DFT results

antimonselite (Sb₂Se₃), Oᵢ by r2SCAN+rVV10 -> closest oxygen–selenium distance, charge state +2 1.85 angstrom, closest oxygen–selenium distance, charge state 0 1.82 angstrom, closest oxygen–antimony distance, charge state -2 2.12 angstrom